DFT (PBEsol) run on cubic perovskite CaNbO3 finished: Poisson's ratio (Hill average) = 0.347, longitudinal speed of sound in a polycrystal = 7.672 km/s, transverse speed of sound in a polycrystal = 3.717 km/s, elastic Debye temperature = 534.1 K
rev-vdW-DF2 run on LiCu3 (space group Pm-3m), on the lattice of AuCu3 finished: Poisson's ratio (Hill average) = 0.293, longitudinal speed of sound in a polycrystal = 3.775 km/s, transverse speed of sound in a polycrystal = 2.041 km/s, elastic Debye temperature = 286.8 K
DFT (PBEsol) run on NbMnAs (space group P-62m) (remark: not the ground state) finished: Poisson's ratio (Hill average) = 0.310, longitudinal speed of sound in a polycrystal = 6.154 km/s, transverse speed of sound in a polycrystal = 3.230 km/s, elastic Debye temperature = 445.7 K
r2SCAN meta-GGA run on SrO (space group P63/mmc) (remark: doubtful) finished: Poisson's ratio (Hill average) = 0.346, longitudinal speed of sound in a polycrystal = 5.107 km/s; vs experimental value: SrO (cubic, Fm-3m): Poisson's ratio = 0.21 (polycrystal, 293 K); SrO (phase not stated): longitudinal speed of sound = 5.846 km/s (160 K, Hill average of single-crystal elastic constants)